Simulation summary

Crystal & Space group & Theory & Result \\
\hline
Al3Hf4 & P6/mmm & r2SCAN & elastic constant (C11) 271 GPa; elastic constant (C12) 49.5 GPa; elastic constant (C13) 58.5 GPa; elastic constant (C33) 231 GPa; elastic constant (C44) 91.2 GPa \\
C2H7ClN4O4S & P-1 & r²SCAN+rVV10 & elastic constant (C24) -6.5 GPa; elastic constant (C25) -7.1 GPa; elastic constant (C26) -2.0 GPa; elastic constant (C34) -0.4 GPa; elastic constant (C35) -2.7 GPa; elastic constant (C36) -0.5 GPa \\
PtGeSb & P21/c & r2SCAN & elastic constant (C46) -24.6 GPa \\
TiFeTe3 & P21/m & r²SCAN+rVV10 & elastic constant (C44) 21.1 GPa; elastic constant (C55) 14.4 GPa; elastic constant (C66) 10.5 GPa; elastic constant (C15) -1.2 GPa; elastic constant (C25) 0.5 GPa; elastic constant (C35) -10.2 GPa \\
C2H12GaN2O11P3 & Cc & r²SCAN+rVV10 & elastic constant (C44) 18.9 GPa; elastic constant (C55) 29.5 GPa; elastic constant (C66) 13.6 GPa; elastic constant (C15) -23.1 GPa; elastic constant (C25) -4.9 GPa; elastic constant (C35) -19.6 GPa \\
CaSr2Se3 & Immm & r²SCAN+rVV10 & elastic constant (C11) 89.9 GPa; elastic constant (C12) 16.1 GPa; elastic constant (C13) 40.2 GPa; elastic constant (C22) 113 GPa; elastic constant (C23) 16.1 GPa; elastic constant (C33) 90.4 GPa \\
RhGeTe4 & C2/m & r²SCAN+rVV10 & elastic constant (C46) -18.4 GPa \\
Zr2Pd2P3 & C2/m & r2SCAN & elastic constant (C46) -4.5 GPa \\